Simulation summary

* Sc2IrAg (Fm-3m): HSE06 hybrid DFT density of states N(E) averaged over approximately E$_F$ ± 0.2 eV 0.431 states/eV per atom, mean Fermi velocity ⟨v$_F$⟩ 5.977 10⁵ m/s
* CdN6 (C2), -2.4% uniaxial strain along [100]: r2SCAN meta-GGA lowest ω$_{opt}$(Γ) (< 0 if imaginary) 52.17 1/cm, mean high-frequency relative permittivity 3.376, n$_∞$ (orientational average) 1.837